{"compound": "SrRh2Al5", "space_group": "Immm, orthorhombic", "method": "r2SCAN", "4d-projected local density of states at the Fermi level per eV per strontium atom": 0.39, "4d-projected local density of states at the Fermi level per eV per rhodium atom": 0.41, "3p-projected local density of states at the Fermi level per eV per aluminum atom": 0.36}
{"compound": "Ba2YTe3", "space_group": "C2/m, monoclinic", "method": "r²SCAN+rVV10", "Fermi-level density of states g(E_F) in the presence of SOC [per eV per atom]": 0.36}